1. Ce3AlN in Pm-3m, cubic: PBEsol lowest optical phonon frequency at Γ (imaginary shown as negative) 90.64 cm⁻¹
2. Ni2B in I4/mcm, tetragonal, +2% biaxial strain in the (001) plane, other dimensions held: HSE03 lowest optical phonon frequency at Γ (imaginary shown as negative) 115.1 cm⁻¹
3. VAuAl in P6_3/mmc, hexagonal: SevenNet-l3i5 (machine-learned potential) (remark: not the ground state) lowest optical phonon frequency at Γ (imaginary shown as negative) 76.37 cm⁻¹
4. Sc3AuGa3Si2 in P-62m: PET-OMat-S (machine-learned potential) lowest optical phonon frequency at Γ (imaginary shown as negative) 61.30 cm⁻¹